Computed values

- Lu₃NiGa₅ (#189), +0.5% uniaxial strain along [0001]: GGA-PBEsol density of states within about 0.2 eV of the Fermi level 0.268 states/eV per atom